formula, system, functional, remark, deformation energy of the surface [eV], deformation energy of the adsorbate [eV], interaction energy of the deformed adsorbate and surface [eV], nonlocal dispersion term of the adsorption energy [eV]
SiH(NMe2)3 adsorbed on bare Pd(111), "coverage 0.95 per nm², intact", r2SCAN+rVV10, "partly dissociated, with a bond stretched by over 18%; at best metastable, as a reacted form is lower in r2SCAN+rVV10", 0.07, 5.25, -7.22, -1.10